Relaxed structures from a DFT study of interstitial Pt in MgZn3Se4 (P-43m)

They can include metastable forms and reference structures, such as a clean host or a free molecule. Learned potentials proposed many of the starting structures, and made any amorphous part.

A periodic cell (Mg6PtSe24Zn18, charge +1, net moment 1 μB), relaxed in r2SCAN:
49
Lattice="-5.7376 -5.7376 5.7376 -5.7376 5.7376 5.7376 -5.7376 0 -11.4751" pbc="T T T"
Zn -8.52 0.074 -8.64
Se -9.917 -1.346 -7.181
Se -7.157 1.491 -7.211
Se -9.951 4.206 -7.196
Zn -8.591 -2.878 -5.745
Mg -5.729 0.003 -5.747
Mg -11.458 0.057 -5.714
Zn -8.559 2.837 -5.708
Mg -11.408 5.673 -5.734
Se -9.986 -4.275 -4.308
Se -12.86 -1.506 -4.282
Se -7.222 -1.444 -4.296
Se -9.989 1.486 -4.251
Se -12.927 4.253 -4.245
Zn -2.933 -0.057 -2.953
Zn -11.406 -2.905 -2.869
Zn -5.794 -2.856 -2.908
Zn -8.609 -0.006 -2.879
Zn -11.461 2.854 -2.856
Zn -5.755 2.866 -2.901
Zn -14.223 -0.102 -2.813
Se -7.242 -4.236 -1.498
Se -9.996 -1.462 -1.477
Se -4.322 -1.472 -1.486
Se -12.936 1.471 -1.467
Se -7.213 1.489 -1.511
Se -10.009 4.292 -1.492
Zn -8.649 2.849 -0.077
Zn -8.617 -2.869 -0.003
Mg -11.465 0 -0.011
Mg -5.737 0.076 -0.041
Se -7.288 -1.319 1.412
Se -10.041 1.523 1.446
Se -10.008 -4.258 1.459
Se -12.93 -1.451 1.462
Se -4.283 1.488 1.489
Se -7.212 4.199 1.453
Pt -6.075 -4.769 2.696
Zn -14.345 -0.003 2.841
Zn -5.731 -2.38 2.86
Zn -8.667 0.104 2.871
Zn -5.736 2.85 2.909
Se -10.043 -1.428 4.223
Se -7.226 1.485 4.295
Se -7.483 -4.431 4.57
Mg -11.57 0 5.668
Zn -8.569 2.986 5.684
Zn -8.766 -2.673 5.849
Se -9.824 1.28 7.105

A periodic cell (Mg6PtSe24Zn18, charge +1, net moment 1 μB), relaxed in r2SCAN with forces of up to 0.12 eV/Å left:
49
Lattice="-5.7376 -5.7376 5.7376 -5.7376 5.7376 5.7376 -5.7376 0 -11.4751" pbc="T T T"
Se -7.179 1.423 -7.317
Zn -8.689 2.821 -6.15
Zn -8.653 -2.832 -5.741
Mg -5.794 0.046 -5.696
Mg -11.406 5.671 -5.75
Se -10.021 -4.251 -4.292
Se -7.22 -1.484 -4.281
Se -12.898 -1.449 -4.308
Se -10.153 1.302 -4.139
Pt -8.993 3.43 -3.812
Zn -11.452 -2.834 -2.914
Zn -2.842 -0.017 -2.864
Zn -11.641 2.881 -2.884
Zn -8.57 -0.087 -2.805
Zn -5.607 2.811 -2.747
Se -7.198 -4.251 -1.457
Se -4.284 -1.474 -1.521
Se -7.203 1.447 -1.457
Se -13.043 1.478 -1.482
Se -9.996 -1.526 -1.442
Se -10.065 4.242 -1.421
Mg -11.415 0.107 -0.158
Zn -8.59 -2.882 0.047
Mg -5.728 -0.039 -0.012
Zn -8.614 2.83 0.014
Se -4.259 1.46 1.408
Se -7.241 4.282 1.399
Se -9.991 -4.29 1.479
Se -7.187 -1.489 1.47
Se -10.013 1.443 1.46
Se -12.632 -1.314 1.604
Zn -5.785 2.848 2.719
Zn -5.723 -2.906 2.848
Zn -8.593 -0.03 2.837
Zn -2.897 -0.029 2.775
Zn -11.474 2.857 2.838
Zn -14.387 0.121 2.92
Se -4.264 -1.462 4.217
Se -7.219 1.501 4.182
Se -7.154 -4.311 4.261
Se -9.912 -1.48 4.312
Mg -5.793 -0.004 5.588
Zn -8.524 -2.912 5.733
Mg -11.46 -0.028 5.698
Zn -8.636 2.861 5.655
Se -10.016 1.485 7.128
Se -7.243 4.257 7.125
Zn -8.607 0.026 8.475
Se -10.069 -1.436 9.795

A periodic cell (Mg6PtSe24Zn18, charge +1, net moment 1 μB), relaxed in r2SCAN:
49
Lattice="-5.7376 -5.7376 5.7376 -5.7376 5.7376 5.7376 -5.7376 0 -11.4751" pbc="T T T"
Se -7.271 1.308 -7.143
Zn -8.562 2.905 -5.771
Zn -8.628 -2.82 -5.69
Mg -5.72 -0.08 -5.69
Mg -11.413 0.061 -5.732
Se -9.926 -4.407 -4.311
Se -9.941 1.524 -4.279
Se -12.941 4.241 -4.266
Se -7.207 -1.495 -4.212
Se -4.277 1.427 -4.243
Zn -11.491 -3.367 -2.892
Zn -2.867 -0.062 -2.867
Zn -8.472 0.129 -2.895
Zn -11.428 2.898 -2.885
Zn -14.367 0.047 -2.8
Pt -11.754 -0.981 -2.645
Se -7.204 -4.287 -1.455
Se -12.926 1.548 -1.451
Se -4.258 -1.489 -1.443
Se -7.116 1.527 -1.434
Se -9.982 4.24 -1.436
Se -9.786 -1.258 -1.328
Mg -5.749 -0.048 0.01
Zn -8.58 2.851 0.026
Zn -8.566 -2.974 0.089
Mg -11.516 0.069 0.094
Se -12.909 -1.494 1.479
Se -7.214 -1.491 1.495
Se -4.287 1.395 1.504
Se -9.979 1.486 1.517
Se -7.187 4.259 1.473
Zn -5.761 -2.893 2.883
Zn -11.419 -2.845 2.874
Zn -14.292 -0.087 2.923
Zn -2.909 -0.118 2.876
Zn -8.577 0.001 2.893
Zn -11.457 2.859 2.915
Zn -5.734 2.86 2.853
Se -4.247 4.242 4.241
Se -7.203 -4.325 4.265
Se -9.988 -1.461 4.28
Se -4.312 -1.518 4.303
Se -7.177 1.481 4.263
Zn -8.75 -3.07 5.641
Zn -8.587 2.841 5.733
Mg -5.742 5.659 5.709
Mg -11.459 -0.006 5.763
Se -7.426 -1.351 6.949
Se -10.003 1.483 7.225

A periodic cell (Mg6PtSe24Zn18), relaxed in r2SCAN with forces of up to 0.16 eV/Å left:
49
Lattice="-5.7376 -5.7376 5.7376 -5.7376 5.7376 5.7376 -5.7376 0 -11.4751" pbc="T T T"
Se -7.196 1.324 -7.213
Mg -11.402 0.158 -5.789
Mg -11.472 -5.622 -5.7
Zn -8.635 -2.752 -5.697
Mg -5.681 -0.034 -5.702
Zn -8.511 2.823 -5.683
Se -9.946 -4.244 -4.244
Se -7.188 -1.44 -4.229
Se -9.957 1.472 -4.201
Zn -2.851 -0.037 -2.929
Zn -5.717 2.859 -2.852
Zn -11.409 2.982 -2.908
Zn -11.437 -2.889 -2.799
Zn -8.584 -0.01 -2.82
Pt -13.896 -1.863 -2.42
Se -7.162 -4.264 -1.454
Se -4.272 -1.462 -1.54
Se -7.187 1.47 -1.459
Se -12.904 1.702 -1.451
Se -9.943 4.312 -1.477
Se -9.962 -1.484 -1.443
Mg -11.597 -0.046 -0.146
Zn -8.578 -2.881 0.007
Mg -5.72 -0.017 -0.028
Zn -8.62 2.84 -0.015
Se -7.214 -1.445 1.447
Se -10.068 1.422 1.377
Se -4.252 1.454 1.43
Se -7.196 4.232 1.434
Se -9.986 -4.262 1.47
Se -12.901 -1.475 1.497
Zn -2.89 -0.066 2.81
Zn -8.684 -0.021 2.799
Zn -11.457 2.826 2.825
Zn -5.783 2.791 2.827
Zn -5.777 -2.814 2.866
Zn -14.277 0.021 2.87
Se -7.197 -4.301 4.192
Se -7.284 1.419 4.208
Se -9.997 -1.483 4.261
Se -4.3 -1.435 4.252
Se -4.524 4.053 4.496
Zn -8.581 2.917 5.636
Zn -8.588 -2.912 5.668
Mg -11.454 -0.028 5.737
Se -6.999 -1.576 6.958
Se -10.054 1.596 7.12
Se -7.199 4.284 7.143
Zn -8.563 0.415 8.522

A periodic cell (Mg6PtSe24Zn18), relaxed in r2SCAN:
49
Lattice="-5.7376 -5.7376 5.7376 -5.7376 5.7376 5.7376 -5.7376 0 -11.4751" pbc="T T T"
Se -7.221 -1.42 -9.926
Zn -8.621 0.023 -8.536
Se -7.183 1.473 -7.187
Se -10.016 4.279 -7.177
Se -10.009 -1.442 -7.131
Mg -5.699 -0.022 -5.753
Zn -8.572 -2.886 -5.73
Zn -8.589 2.871 -5.746
Mg -11.464 0.008 -5.633
Se -10.01 -4.262 -4.304
Se -7.207 -1.441 -4.274
Se -12.973 -1.471 -4.238
Se -10 1.522 -4.249
Zn -11.481 -2.887 -2.897
Zn -8.595 0.031 -2.915
Zn -2.882 0.007 -2.859
Zn -14.362 0.005 -2.844
Zn -11.478 2.894 -2.828
Zn -5.796 -2.728 -2.704
Se -9.975 -1.501 -1.556
Se -7.169 1.52 -1.569
Se -12.946 1.456 -1.485
Se -9.954 4.329 -1.543
Se -4.258 -1.385 -1.396
Zn -8.621 -2.946 -0.09
Mg -11.385 -0.011 -0.051
Zn -8.547 2.895 -0.06
Mg -0.023 -0.011 0.024
Mg -5.808 0.091 0.034
Pt -8.529 0.19 1.065
Se -7.037 -1.719 1.288
Se -10.298 1.831 1.259
Se -9.987 -4.268 1.45
Se -12.896 -1.449 1.395
Se -7.23 4.265 1.509
Se -4.314 1.464 1.564
Zn -11.432 -2.819 2.784
Zn -14.316 -0.001 2.761
Zn -5.774 2.891 2.921
Zn -5.724 -2.883 3.033
Zn -8.638 0.032 3.407
Se -12.927 1.408 4.211
Se -7.249 -4.271 4.328
Se -10.086 -1.542 4.425
Se -7.184 1.581 4.487
Zn -8.629 -2.918 5.849
Mg -11.527 0.03 5.818
Zn -8.678 2.955 5.882
Se -10.049 1.485 7.283

A periodic cell (Mg6PtSe24Zn18, charge -1, net moment 1 μB), relaxed in r2SCAN with forces of up to 0.12 eV/Å left:
49
Lattice="-5.7376 -5.7376 5.7376 -5.7376 5.7376 5.7376 -5.7376 0 -11.4751" pbc="T T T"
Zn -8.441 0.053 -8.691
Pt -5.84 0 -8.59
Se -7.319 1.685 -7.058
Zn -8.449 -2.669 -5.927
Mg -5.679 0.091 -5.869
Mg -11.42 0.019 -5.738
Mg -11.479 -5.661 -5.6
Zn -8.718 3.06 -5.593
Se -9.83 -4.048 -4.485
Se -12.902 -1.454 -4.279
Se -7.144 -1.343 -4.333
Se -10.031 1.529 -4.225
Zn -11.442 -2.996 -2.909
Zn -5.801 -2.857 -2.949
Zn -14.304 0.03 -2.895
Zn -8.604 0.02 -2.884
Zn -2.849 0.036 -2.883
Zn -11.456 3.087 -2.901
Se -4.302 -1.474 -1.567
Se -12.875 1.537 -1.562
Se -7.243 -4.244 -1.51
Se -10.012 -1.457 -1.505
Se -7.138 1.436 -1.475
Se -15.762 -1.347 -1.446
Se -9.83 4.161 -1.287
Zn -8.591 -2.825 -0.037
Mg -11.505 0.011 -0.048
Mg -5.657 -0.004 0.006
Zn -8.466 2.734 0.132
Se -9.978 -4.223 1.447
Se -7.167 -1.468 1.437
Se -12.964 -1.358 1.543
Se -10.021 1.418 1.485
Se -4.221 1.512 1.461
Se -7.157 4.265 1.522
Zn -11.479 -2.847 2.836
Zn -8.588 -0.048 2.838
Zn -5.706 -2.86 2.863
Zn -14.56 0.074 2.869
Zn -5.66 2.897 2.911
Se -4.226 -1.364 4.156
Se -7.168 1.417 4.201
Se -7.182 -4.242 4.267
Se -10.004 -1.462 4.259
Zn -8.739 2.716 5.547
Zn -8.571 -2.831 5.725
Mg -11.536 -0.009 5.686
Se -7.351 4.13 6.95
Se -10.052 1.425 7.168

A periodic cell (Mg6PtSe24Zn18, charge -1, net moment 1 μB), relaxed in r2SCAN:
49
Lattice="-5.7376 -5.7376 5.7376 -5.7376 5.7376 5.7376 -5.7376 0 -11.4751" pbc="T T T"
Zn -8.472 0.023 -8.523
Se -7.022 1.323 -7.06
Zn -8.671 -2.852 -5.812
Zn -8.486 2.775 -5.764
Mg -5.231 -0.422 -5.273
Se -10.055 -4.242 -4.35
Se -7.373 -1.44 -4.328
Se -10.025 1.484 -4.327
Se -12.901 -1.495 -4.236
Zn -5.871 -2.799 -2.932
Zn -14.307 -0.032 -2.853
Zn -8.647 0.059 -2.914
Zn -2.913 0.231 -2.943
Zn -11.495 2.868 -2.947
Zn -11.496 -2.955 -2.807
Se -10.02 4.302 -1.673
Se -7.24 -4.245 -1.51
Se -10.015 -1.43 -1.543
Se -12.935 1.498 -1.489
Se -7.193 1.498 -1.516
Se -15.641 -1.505 -1.424
Se -4.345 -1.479 -1.229
Zn -8.624 2.941 -0.171
Zn -8.571 -2.741 -0.072
Mg -11.494 -0.023 -0.05
Mg -5.746 0.128 0.068
Se -10.015 -3.991 1.428
Se -1.456 -1.453 1.445
Se -12.969 -1.43 1.444
Se -6.904 4.257 1.428
Se -7.152 -1.45 1.461
Se -10.003 1.25 1.486
Se -4.155 1.449 1.533
Pt -9.4 3.788 2.017
Zn -5.702 -2.872 2.823
Zn -14.376 0.067 2.764
Zn -11.489 -2.734 2.886
Zn -8.559 -0.067 2.902
Zn -5.615 2.857 2.899
Se -4.282 -1.44 4.21
Se -7.178 -4.247 4.254
Se -9.958 -1.466 4.33
Se -7.182 1.485 4.266
Mg -5.743 -0.02 5.723
Mg -11.421 0.099 5.675
Mg -5.725 5.693 5.683
Zn -8.571 -2.875 5.778
Zn -8.586 2.86 5.77
Se -9.95 1.444 7.236

A periodic cell (Mg6PtSe24Zn18), relaxed in r2SCAN:
49
Lattice="-5.7376 -5.7376 5.7376 -5.7376 5.7376 5.7376 -5.7376 0 -11.4751" pbc="T T T"
Se -7.234 1.452 -7.208
Mg -5.726 0.019 -5.75
Zn -8.634 2.841 -5.763
Zn -8.651 -2.765 -5.72
Se -7.188 -1.432 -4.271
Se -10.006 1.452 -4.28
Se -10.303 -4.159 -4.133
Zn -8.576 0.025 -2.883
Zn -2.851 -0.023 -2.875
Zn -11.417 2.927 -2.927
Zn -5.657 2.822 -2.807
Zn -11.595 -2.669 -2.674
Se -12.87 1.407 -1.601
Se -4.264 -1.485 -1.492
Se -7.192 1.471 -1.457
Se -9.989 4.254 -1.451
Se -7.187 -4.261 -1.439
Se -9.935 -1.429 -1.428
Zn -8.577 -2.877 0.031
Mg -17.143 -0.002 -0.012
Mg -11.414 0.014 0.02
Mg -5.727 -0.029 -0.019
Zn -8.586 2.858 0.019
Pt -14.032 0.59 0.564
Se -12.876 -1.594 1.423
Se -4.259 1.446 1.432
Se -9.981 -4.283 1.467
Se -7.194 -1.462 1.481
Se -9.976 1.478 1.492
Se -7.191 4.262 1.458
Zn -2.845 -0.011 2.814
Zn -5.736 2.834 2.832
Zn -11.495 2.856 2.847
Zn -5.736 -2.876 2.863
Zn -8.585 -0.001 2.876
Zn -14.378 0.031 2.959
Se -7.179 -4.299 4.245
Se -4.256 -1.455 4.233
Se -4.28 4.23 4.212
Se -9.971 -1.472 4.282
Se -7.189 1.46 4.267
Zn -8.57 -2.917 5.716
Mg -11.461 -0.009 5.736
Mg -5.731 -0.019 5.731
Zn -8.604 2.857 5.717
Se -7.23 -1.469 7.18
Se -10.015 1.481 7.189
Se -7.191 4.257 7.163
Zn -8.632 -0.011 8.556

A periodic cell (Mg6PtSe24Zn18, charge +1, net moment 1 μB), relaxed in r2SCAN with forces of up to 0.10 eV/Å left:
49
Lattice="-5.7376 -5.7376 5.7376 -5.7376 5.7376 5.7376 -5.7376 0 -11.4751" pbc="T T T"
Se -7.24 1.444 -7.196
Zn -8.659 2.829 -5.775
Zn -8.676 -2.709 -5.672
Mg -5.752 0.026 -5.719
Se -10.013 1.443 -4.273
Se -12.946 4.24 -4.262
Se -10.2 -4.227 -4.203
Se -7.185 -1.445 -4.242
Zn -8.579 0.025 -2.876
Zn -2.86 -0.016 -2.879
Zn -11.352 2.957 -2.933
Zn -5.583 2.8 -2.751
Zn -11.593 -2.749 -2.7
Se -12.946 1.448 -1.635
Se -7.184 -4.248 -1.454
Se -9.959 -1.453 -1.453
Se -4.259 -1.469 -1.483
Se -7.194 1.49 -1.478
Se -10.002 4.296 -1.435
Zn -8.57 -2.865 0.025
Mg -5.732 -0.013 -0.018
Zn -8.567 2.887 0.001
Mg -11.341 -0.036 0.085
Pt -13.874 0.551 0.412
Se -4.267 1.455 1.443
Se -9.987 -4.263 1.458
Se -12.981 -1.573 1.5
Se -7.193 -1.456 1.473
Se -9.95 1.502 1.483
Se -7.197 4.274 1.46
Zn -2.875 -0.009 2.835
Zn -5.755 2.834 2.831
Zn -5.74 -2.881 2.852
Zn -8.562 0.018 2.868
Zn -11.459 2.859 2.863
Zn -14.331 0.028 2.972
Se -7.2 -4.281 4.239
Se -4.282 -1.458 4.247
Se -4.299 4.231 4.226
Se -9.955 -1.44 4.286
Se -7.195 1.474 4.276
Zn -8.586 -2.915 5.718
Mg -11.475 -0.005 5.733
Mg -5.753 -0.01 5.732
Zn -8.612 2.859 5.719
Mg -5.767 5.701 5.701
Se -7.206 -1.505 7.182
Se -10.021 1.473 7.18
Zn -8.668 -0.068 8.512

A periodic cell (Mg12PtSe48Zn36, charge +2), relaxed in r2SCAN:
97
Lattice="5.7376 11.4751 5.7376 5.7376 5.7376 -11.4751 -5.7376 11.4751 -5.7376" pbc="T T T"
Se 1.055 18.672 -15.758
Zn 2.447 17.232 -14.332
Se 4.21 13.032 -12.98
Se 1.34 15.693 -12.901
Mg 5.669 11.538 -11.503
Zn 2.82 20.138 -11.518
Zn 2.821 14.36 -11.425
Mg -0.062 17.189 -11.399
Se 4.19 10.067 -10.055
Se 1.536 18.641 -10.051
Se 7.128 18.68 -10.071
Se 4.262 21.472 -10.059
Se 1.381 12.971 -9.962
Se 4.294 15.746 -10.049
Se -1.504 15.694 -9.918
Zn 5.798 14.317 -8.686
Zn 5.487 8.653 -8.553
Zn 8.548 11.398 -8.566
Zn 2.845 11.521 -8.633
Zn 2.949 17.226 -8.614
Zn 0.066 20.012 -8.611
Zn 5.718 20.09 -8.622
Zn 2.846 22.918 -8.624
Zn 8.563 22.963 -8.606
Zn 5.642 25.775 -8.624
Zn 0.029 14.406 -8.488
Se 1.535 9.955 -7.25
Se 4.331 12.937 -7.287
Se 7.202 15.716 -7.253
Se 9.885 18.694 -7.274
Se 7.118 9.962 -7.24
Se 1.571 15.746 -7.179
Se 4.293 18.694 -7.19
Se 1.482 21.443 -7.206
Se 7.152 21.516 -7.217
Se 4.216 24.389 -7.202
Se 4.199 7.157 -7.141
Se -1.488 12.932 -6.929
Zn 8.551 14.281 -5.775
Zn 3.084 14.399 -5.787
Mg 0.019 17.12 -5.752
Mg 11.228 17.14 -5.819
Mg 5.791 17.218 -5.762
Zn 8.548 20.108 -5.759
Zn 2.847 8.572 -5.689
Mg 0.316 11.462 -5.725
Mg 5.71 11.466 -5.735
Zn -3.281 14.342 -5.725
Zn 2.86 20.06 -5.718
Mg 5.684 22.951 -5.716
Zn 2.854 25.798 -5.716
Se 4.332 9.92 -4.266
Se -1.51 10.279 -4.258
Pt -1.492 12.919 -4.293
Se 1.829 12.91 -4.289
Se 7.177 12.914 -4.268
Se -1.488 15.519 -4.277
Se 9.899 15.678 -4.264
Se 1.442 18.637 -4.272
Se 7.208 18.691 -4.265
Se 1.392 7.245 -4.232
Se 4.356 15.795 -4.234
Se 4.239 21.488 -4.211
Zn 2.83 5.758 -2.872
Zn 0.385 14.303 -2.925
Zn 8.56 17.195 -2.855
Zn 2.92 17.26 -2.874
Zn -0.049 20.036 -2.912
Zn 5.728 20.069 -2.869
Zn 0.019 8.701 -2.799
Zn 3.087 11.417 -2.801
Zn 5.778 14.348 -2.835
Zn 2.817 22.886 -2.777
Se -1.494 12.949 -1.692
Se 1.349 4.302 -1.519
Se 4.301 7.137 -1.472
Se 1.555 10.023 -1.466
Se 1.545 15.771 -1.452
Se -1.491 18.616 -1.506
Se 1.353 21.472 -1.46
Se 4.361 12.944 -1.394
Se 7.197 15.749 -1.412
Se 4.256 18.742 -1.416
Mg -0.013 11.453 -0.105
Zn 2.931 8.567 -0.016
Zn 2.886 14.304 0.018
Mg 0.015 17.224 -0.006
Mg 5.704 17.219 0.023
Zn 2.801 20.156 -0.034
Mg 5.816 11.451 0.051
Se 1.527 7.143 1.417
Se 4.265 10.001 1.45
Se 4.222 15.758 1.471
Se 1.469 18.734 1.464
Se 7.244 12.939 1.555
Zn 2.801 11.461 2.789
Zn 5.649 14.314 2.838

A periodic cell (Mg12PtSe48Zn36), relaxed in r2SCAN:
97
Lattice="5.7376 11.4751 5.7376 5.7376 5.7376 -11.4751 -5.7376 11.4751 -5.7376" pbc="T T T"
Zn 2.854 11.508 -14.314
Zn 0.01 14.363 -14.334
Se 4.254 12.955 -12.923
Se 1.479 15.763 -12.944
Se 4.258 24.447 -12.942
Zn 2.903 8.644 -11.48
Mg 0.014 11.495 -11.458
Zn -2.842 14.341 -11.452
Zn 2.874 14.371 -11.46
Mg 0.006 17.221 -11.481
Zn 2.875 20.104 -11.477
Mg 5.715 22.993 -11.462
Se 4.284 10.036 -10
Se 1.476 12.968 -9.994
Se -1.458 15.764 -9.999
Se 4.28 15.768 -10.012
Se 1.483 18.68 -10.023
Se 7.187 18.702 -9.983
Se 4.327 21.447 -10.008
Se 7.207 24.445 -10.003
Zn 2.929 5.818 -8.646
Zn 0.013 8.639 -8.613
Zn 5.777 8.635 -8.624
Zn -2.872 11.493 -8.617
Zn 2.884 11.506 -8.597
Zn 8.586 11.495 -8.593
Zn 0.011 14.369 -8.596
Zn 5.727 14.351 -8.616
Zn 2.866 17.215 -8.615
Zn 0.014 20.048 -8.608
Zn 5.746 20.076 -8.575
Zn 2.951 22.89 -8.572
Se 4.313 7.232 -7.226
Se 1.477 10.027 -7.211
Se 7.199 10.016 -7.208
Se -1.471 12.963 -7.22
Se 4.273 12.972 -7.193
Se 1.478 15.761 -7.196
Se 7.193 15.784 -7.233
Se 4.256 18.695 -7.215
Se 1.506 21.434 -7.21
Se 7.207 21.501 -7.189
Se 4.286 24.436 -7.195
Zn 2.834 8.555 -5.786
Mg -0.005 11.494 -5.752
Zn 8.624 14.447 -5.79
Mg 5.766 17.289 -5.773
Mg -0.028 5.801 -5.695
Zn -2.865 8.649 -5.72
Mg 5.691 11.462 -5.717
Zn -2.867 14.36 -5.746
Zn 2.882 14.363 -5.712
Mg -0.006 17.218 -5.731
Zn 2.882 20.072 -5.713
Se 7.434 12.756 -4.428
Se 4.255 9.909 -4.3
Se -1.463 10.035 -4.265
Se -4.258 12.954 -4.284
Se 1.459 12.964 -4.286
Se -1.485 15.763 -4.269
Se 10.02 15.768 -4.269
Se 4.196 15.936 -4.316
Se 1.424 18.726 -4.27
Se 7.225 18.727 -4.279
Se 4.274 21.498 -4.269
Se 1.459 7.222 -4.246
Zn 2.859 11.442 -2.957
Pt 5.469 12.542 -3.012
Zn 2.873 5.753 -2.862
Zn -0.03 8.611 -2.855
Zn -2.863 11.502 -2.867
Zn -0.017 14.352 -2.886
Zn -0.02 20.111 -2.852
Zn 5.73 14.874 -2.815
Zn 2.81 17.33 -2.845
Se 1.466 4.276 -1.482
Se 4.268 7.209 -1.456
Se 1.443 9.982 -1.495
Se -1.461 12.958 -1.469
Se 1.419 15.812 -1.498
Se 4.271 18.732 -1.46
Se 1.474 21.503 -1.471
Se 7.307 15.908 -1.388
Se 3.918 12.753 -1.169
Mg 5.77 11.473 -0.061
Mg 0.01 0.019 -0.01
Mg 0.012 5.753 -0.006
Zn 2.872 8.639 -0.003
Mg 0.025 11.487 -0.019
Zn 2.741 14.507 0.07
Se 7.202 12.952 1.447
Se 1.469 7.227 1.466
Se 4.295 10.016 1.467
Se 4.26 15.782 1.493
Zn 2.891 11.491 2.832
Zn 5.74 14.34 2.858
Se 4.273 12.956 4.262

A periodic cell (Mg12PtSe48Zn36, charge +1, net moment 1 μB), relaxed in r2SCAN:
97
Lattice="5.7376 11.4751 5.7376 5.7376 5.7376 -11.4751 -5.7376 11.4751 -5.7376" pbc="T T T"
Se 1.093 18.756 -15.669
Zn 2.939 17.134 -14.142
Se 1.439 15.71 -12.921
Se 4.285 18.704 -12.887
Se 4.265 24.418 -12.931
Mg 5.729 11.483 -11.472
Zn 2.869 14.329 -11.461
Mg -0.01 17.207 -11.454
Mg 5.75 17.214 -11.436
Zn 2.866 20.089 -11.421
Se 4.238 10.036 -10.012
Se 1.44 12.943 -10.014
Se -1.483 15.724 -9.993
Se 4.264 15.727 -10.01
Se 1.461 18.669 -10
Se 7.212 18.69 -9.996
Se 4.275 21.484 -9.987
Se 7.198 24.403 -10.011
Zn 2.844 11.494 -8.612
Zn 8.599 11.526 -8.598
Zn 5.731 14.334 -8.603
Zn 0.069 14.412 -8.633
Zn 2.878 17.205 -8.617
Zn 8.594 17.2 -8.613
Zn 5.736 20.074 -8.598
Zn 2.858 22.947 -8.608
Zn 5.717 25.797 -8.628
Zn 5.586 8.822 -8.387
Se -1.441 12.83 -7.261
Se 4.245 7.192 -7.171
Se 1.493 9.971 -7.237
Se 4.263 12.931 -7.213
Se 1.482 15.748 -7.189
Se 7.202 15.729 -7.214
Se 4.274 18.662 -7.218
Se 9.987 18.672 -7.22
Se 1.463 21.472 -7.216
Se 7.215 21.482 -7.206
Se 4.263 24.415 -7.209
Se 7.235 10.059 -7.149
Zn -2.801 14.537 -5.81
Zn 2.868 20.066 -5.767
Mg 5.725 22.939 -5.757
Zn 2.846 8.598 -5.72
Mg 0.114 11.448 -5.745
Mg 5.728 11.502 -5.701
Zn 2.893 14.339 -5.736
Zn 8.589 14.335 -5.735
Mg 0.004 17.23 -5.745
Mg 5.743 17.202 -5.744
Zn 8.597 20.064 -5.74
Pt -2.66 12.129 -5.08
Se -1.45 9.941 -4.352
Se 1.449 7.192 -4.271
Se 4.257 9.997 -4.271
Se 1.49 12.951 -4.263
Se 4.279 15.737 -4.272
Se 9.989 15.727 -4.267
Se 1.477 18.671 -4.287
Se 7.209 18.672 -4.275
Se 4.274 21.451 -4.303
Se 7.203 12.955 -4.25
Se -1.457 15.789 -4.241
Zn 2.869 5.747 -2.883
Zn 5.732 8.602 -2.873
Zn 2.904 11.498 -2.866
Zn -0.005 14.325 -2.879
Zn 5.737 14.346 -2.856
Zn 2.861 17.189 -2.885
Zn 8.598 17.207 -2.881
Zn -0.036 20.036 -2.914
Zn 5.727 20.067 -2.885
Zn 2.829 22.872 -2.934
Zn 0.097 8.568 -2.774
Se 1.441 4.284 -1.498
Se -1.476 7.214 -1.479
Se 4.26 7.2 -1.48
Se 1.49 10.04 -1.451
Se 4.277 12.951 -1.454
Se 1.458 15.733 -1.478
Se 7.214 15.747 -1.46
Se 4.269 18.653 -1.498
Se 1.436 21.425 -1.519
Zn 2.83 20.015 -0.06
Zn 2.873 8.594 -0.004
Mg 5.732 11.458 -0.006
Zn 2.858 14.344 -0.006
Zn 8.597 14.33 -0.01
Mg -0.005 17.193 -0.006
Mg 5.72 17.196 -0.009
Se 1.457 7.208 1.459
Se 4.254 9.997 1.455
Se 7.201 12.93 1.46
Se 4.267 15.734 1.47
Zn 5.721 14.312 2.855
Zn 2.865 17.2 2.859
Mg 5.689 11.405 5.675

A periodic cell (Mg6PtSe24Zn18, charge +2), relaxed in r2SCAN with forces of up to 0.23 eV/Å left:
49
Lattice="-5.7376 -5.7376 5.7376 -5.7376 5.7376 5.7376 -5.7376 0 -11.4751" pbc="T T T"
Se -7.253 1.402 -7.13
Zn -8.519 -2.802 -6.035
Mg -5.71 -0.053 -5.762
Mg -11.478 0 -5.725
Zn -8.635 2.827 -5.704
Se -10.555 -4.288 -4.286
Se -4.258 1.407 -4.287
Se -9.977 1.414 -4.25
Se -12.903 4.242 -4.218
Se -7.168 -1.554 -4.043
Pt -8.516 -3.6 -3.593
Zn -2.758 0.048 -2.917
Zn -11.414 2.823 -2.897
Zn -5.677 2.812 -2.868
Zn -11.705 -2.73 -2.706
Zn -8.655 0.015 -2.743
Se -12.918 1.431 -1.553
Se -7.171 -4.042 -1.535
Se -15.68 -1.511 -1.506
Se -7.163 1.457 -1.464
Se -10.111 -1.415 -1.386
Se -4.064 -1.354 -1.387
Se -9.984 4.185 -1.417
Mg -5.71 -0.007 0.002
Zn -8.508 2.832 0.038
Zn -8.689 -2.79 0.058
Mg -11.541 0.096 0.102
Se -7.197 -1.457 1.449
Se -4.236 1.462 1.438
Se -7.139 4.296 1.436
Se -12.891 -1.561 1.455
Se -9.929 1.473 1.492
Zn -5.715 -2.84 2.809
Zn -2.859 0.018 2.824
Zn -5.678 2.85 2.825
Zn -14.235 -0.294 2.948
Zn -8.533 -0.001 2.884
Zn -11.083 2.96 2.966
Se -7.159 -4.2 4.235
Se -9.964 -1.486 4.213
Se -4.278 -1.423 4.222
Se -7.147 1.484 4.252
Mg -5.893 5.519 5.507
Zn -8.609 -2.873 5.725
Mg -11.417 -0.042 5.659
Zn -8.514 2.838 5.755
Se -10.033 1.505 7.131
Se -7.267 -1.426 7.188
Zn -8.68 0.029 8.539
